DFT results

| formula | symmetry | theory | remark | highest zone-center phonon frequency [cm⁻¹] |
|---|---|---|---|---|
| ordered Cs₁.₇₅Li₀.₂₅PtBr₂Cl₄ | Cmm2, No. 35 | HSEsol | without LO-TO splitting | 347 |
| FeSi₂₂O₄₄(PO₄) | P1, No. 1 | r2SCAN meta-GGA | without LO-TO splitting | 1234 |
| Ca₂GdTaO₆ | P2₁/c, No. 14 | r2SCAN meta-GGA | without LO-TO splitting | 780 |
| Ca2LaGa3HfSi2O14 | C2 | HSE06 hybrid DFT | without LO-TO splitting | 989 |
| Gd₂O₂(SeO₄) | C2/c, No. 15 | r2SCAN meta-GGA | without LO-TO splitting | 882 |
| BiAlO₃ | Pcca, No. 54 | r2SCAN meta-GGA | without LO-TO splitting | 823 |
| Zr₂Sb₂O₇ | C2/c, No. 15 | r2SCAN meta-GGA | without LO-TO splitting | 722 |
| Ca2HfZrO6 | R3 | r2SCAN meta-GGA | without LO-TO splitting | 783 |
| LuHfTaO₆ | Pc, No. 7 | HSE06 hybrid DFT | without LO-TO splitting | 860 |
| Hf₂ZrO₆ | P2₁/c, No. 14 | r2SCAN meta-GGA | without LO-TO splitting | 763 |
| BaPaTaO₆ | Pna2₁, No. 33 | r2SCAN meta-GGA | without LO-TO splitting | 836 |
| Nd₃GdAl₄O₁₂ | Pm, No. 6 | r2SCAN meta-GGA | without LO-TO splitting | 768 |